Computed values

[hybrid DFT (HSE06)] Zn/Nb co-substituted wurtzite GaN with cation-site fractions of 16.7% Zn and 8.33% Nb, fully relaxed, single Ga₃₆Zn₈Nb₄N₄₈ SQS, single domain (remark: not checked against measurements): e33 = 0.85 C/m2, e31 = -0.32 C/m2, e15 = -0.22 C/m2, clamped-film piezoelectric coefficient e31,f = -0.57 C/m2
[DFT (LDA)] polar orthorhombic (Pca21) ZrO2, (011) film at -3% biaxial strain, single domain, axis 1 the long one and 3 along the polarization as counted from fluorite (remark: not checked against measurements): e33 = -2.57 C/m2, e31 = -0.58 C/m2, e32 = -1.65 C/m2, e15 = 0.05 C/m2, e24 = 1.08 C/m2
[DFT-PBEsol] polar orthorhombic (Pca21) ZrO2 with Al on 12.5% of the cation sites and Nb on 12.5% of the cation sites, stress-free, one quasi-random Zr24Al4Nb4O64 cell, single domain, axis 1 the long one and 3 along the polarization as counted from fluorite (remark: not checked against measurements): e33 = -1.72 C/m2, e31 = -2.82 C/m2, e32 = -2.08 C/m2, e15 = -0.49 C/m2, e24 = 0.76 C/m2
[r2SCAN+rVV10] polar orthorhombic (Pca21) ZrO2 with Lu on 12.5% of the cation sites and Nb on 12.5% of the cation sites, stress-free, one quasi-random Zr24Lu4Nb4O64 cell, single domain, axis 1 the long one and 3 along the polarization as counted from fluorite (remark: not checked against measurements): e33 = -1.78 C/m2, e31 = -2.17 C/m2, e32 = -2.05 C/m2, e15 = -0.33 C/m2, e24 = 0.81 C/m2
[hybrid DFT (HSE06)] polar orthorhombic (Pca21) HfO2 with N on 1.56% of the anion sites and F on 1.56% of the anion sites, 0 GPa, relaxed Hf₃₂O₆₂NF supercell, single domain, 1-axis on the long axis, 3-axis on the polarization vector as defined from cubic fluorite (remark: not checked against measurements): e33 = -1.18 C/m2, e31 = -1.81 C/m2, e32 = -1.37 C/m2, e15 = -0.31 C/m2, e24 = 0.52 C/m2
[DFT-PBEsol] Pca2₁ ZrO₂ with 12.5% La on cation sites, compensated by vacancies on 3.12% of O sites, coherently strained (001) film, +2% biaxial, disorder represented by one Zr₂₈La₄O₆₂ quasirandom cell, single ferroelectric domain, 1-axis long, 3-axis parallel to the fluorite-referenced polarization (remark: not checked against measurements; the polar phase is strongly distorted): e33 = -0.68 C/m2, e31 = -1.66 C/m2, e32 = -1.88 C/m2, e15 = -0.04 C/m2, e24 = 0.91 C/m2
[DFT (LDA)] Sr- and Mo-codoped o-ZrO₂ (Pca2₁), Sr at 6.25% and Mo at 6.25% of the cation sublattice, zero external stress, one Zr₂₈Sr₂Mo₂O₆₄ SQS supercell, one domain, index 1 for the long axis and 3 for the polar axis, pointing along P relative to fluorite (remark: not checked against measurements; functionals disagree widely): e33 = -2.34 C/m2
[DFT-PBEsol] polar orthorhombic (Pca21) ZrO₂ with Ti on 3.12% of the cation sites, zero external stress, one Zr₃₁TiO₆₄ SQS supercell, one domain, index 1 for the long axis and 3 for the polar axis, pointing along P relative to fluorite (remark: not checked against measurements): e33 = -1.73 C/m2, e31 = -2.03 C/m2, e32 = -2.05 C/m2, e15 = -0.37 C/m2, e24 = 0.77 C/m2
[DFT-PBEsol] wurtzite Al₀.₇₅Sc₀.₂₅N with Mg on 6.25% of the cation sites and compensating vacancies on 2.08% of the N sites, fully relaxed, single Al₃₃Sc₁₂Mg₃N₄₇ SQS, single domain (remark: not checked against measurements): e33 = 2.56 C/m2, e31 = -0.72 C/m2, e15 = -0.27 C/m2, clamped-film piezoelectric coefficient e31,f = -2.28 C/m2
[DFT (LDA)] Pca2₁ HfO₂ with 12.5% Al on cation sites, compensated by vacancies on 3.12% of O sites, coherently strained (111) film, -2% biaxial, disorder represented by one Hf₂₈Al₄O₆₂ quasirandom cell, single ferroelectric domain, 1-axis long, 3-axis parallel to the fluorite-referenced polarization (remark: not checked against measurements; a more distorted form of the stress-free polar phase is lower): e33 = -2.84 C/m2, e31 = -1.43 C/m2, e32 = -1.55 C/m2, e15 = 0.07 C/m2, e24 = 0.72 C/m2
[hybrid DFT (HSE06)] Mg/Ti co-substituted wurtzite GaN with cation-site fractions of 8.33% Mg and 8.33% Ti, fully relaxed, single Ga₄₀Mg₄Ti₄N₄₈ SQS, single domain (remark: not checked against measurements): e33 = 0.94 C/m2, e31 = -0.40 C/m2, e15 = -0.24 C/m2, clamped-film piezoelectric coefficient e31,f = -0.68 C/m2
[hybrid DFT (HSE06)] Mg- and W-codoped o-ZrO₂ (Pca2₁), Mg at 3.12% and W at 3.12% of the cation sublattice, zero external stress, one Zr₃₀MgWO₆₄ SQS supercell, one domain, index 1 for the long axis and 3 for the polar axis, pointing along P relative to fluorite (remark: not checked against measurements): e33 = -1.67 C/m2, e31 = -2.80 C/m2, e32 = -2.02 C/m2, e15 = -0.44 C/m2, e24 = 0.60 C/m2